Q: What does r²SCAN+rVV10 give for HfTaTe₆ [Pm]?
A: The net magnetic moment is 0.00 μB/atom.

Task: estimate the r²SCAN+rVV10 result for SrPbI [P4/nmm].
Answer: volume 35.2 Å³/atom

Q: What does linear response in PBEsol give for Hf₃Zr₃ReBi₂ [P6̄2m]?
A: The electron-phonon coupling λ is 1.82.

Task: estimate the r2SCAN result for PtGaGe [P4/nmm].
Answer: width of the hyperbolic range of photon energy 0.00 eV, chroma C* 11, lightness L* 83, redness a* 1, yellowness b* 11 and least plasma energy over polarisations 6.01 eV

Q: What does PBEsol give for 1T-titanium diselenide [P3̄m1]?
A: The net magnetic moment is 0.00 μB/atom.

Q: What does r²SCAN+U give for Na₂NiF₅ [P4/m]?
A: The volume is 13.9 Å³/atom.

Task: estimate the r²SCAN+rVV10 result for PdBi₄I₂ [I4/mcm].
Answer: formation energy -0.16 eV/atom

Task: estimate the PBEsol result for PdGe₂ [Pnnm] (wavelength: 633, thickness: 10).
Answer: mean absorption of a small sphere in water from 700 to 1350 nm 5.0 μm² per μm³ and mean ε2 of the transitions between bands from 800 to 2500 nm 27.1

Q: What does r2SCAN give for CsLa₃O₅ [R3m]?
A: The density is 5.70 g/cm³ and the cohesive energy is 5.88 eV/atom.

Q: What does HSE06, changed by as much as spin-orbit coupling changes PBE's give for TlLu(SO₄)₂ [R3̄] (gap: HSE06, wavelength: 589, thickness: 500)?
A: The calculated band gap with spin-orbit coupling is 6.14 eV.

Task: estimate the linear response in r²SCAN result for ErRu₃C [Pm3̄m].
Answer: electron-phonon coupling λ 0.20

Q: What does r²SCAN, of the electrons alone, at long wavelengths give for K₃GaO₃ [C2/m]?
A: The refractive index is 1.660 and the birefringence is 0.067.

Q: What does HSE06 give for barium disulfide [C2/c]?
A: The net magnetic moment is 0.00 μB/atom.

Q: What does r²SCAN+rVV10 give for HfTiCCl₂ [P3̄m1]?
A: The formation energy is -1.68 eV/atom.

Measurements on CdIn2Te4 (I-4) find a band gap of 1.15 eV (293 K, indirect, unpolarized, optical absorption).
Task: estimate the HISS result for defect chalcopyrite CdIn2Te4 [I-4].
Answer: calculated band gap by HISS 1.95 eV and calculated excess of the least direct gap over the band gap by HISS 0.00 eV

Task: estimate the r²SCAN+rVV10 result for cesium trifluoride [R3̄m].
Answer: static dielectric constant 6.7

Q: What does r²SCAN+rVV10 give for In₂SeS [Pmma]?
A: The volume is 24.0 Å³/atom.

Q: What does r²SCAN+rVV10 with independent particles and HSE06's gap, where absorption reaches 1 per μm give for Rb3TaSe4 [Pnma]?
A: The photon energy at which absorption reaches 1 per μm is 3.36 eV.

Experimentally, ZnSnAs2 (I-42d) has a formation enthalpy of -58.6 kJ/mol.
Task: estimate the r²SCAN+rVV10 result for chalcopyrite zinc tin arsenide.
Answer: formation energy -0.25 eV/atom

Q: What does HSE06 give for Cs₂RbAlF₆ [Fm3̄m]?
A: The calculated least direct gap is 8.90 eV.

Task: estimate the G0W0 from r²SCAN result for Rb₄Au₃Cl [Im3̄m] (start: r²SCAN).
Answer: least direct gap by G0W0 from r2SCAN 2.65 eV and excess of the least direct gap over the band gap by G0W0 from r2SCAN 0.00 eV

Q: What does HSE06 give for ReIrAs₄ [P2₁2₁2]?
A: The calculated band gap is 0.00 eV.

Q: What does r²SCAN+rVV10 give for Re₃SnSbAs₅ [Cmce]?
A: The net magnetic moment is 0.00 μB/atom.

Task: estimate the DD-r²SCANH with spin-orbit coupling result for TlAgTe [Pnma].
Answer: calculated band gap 0.90 eV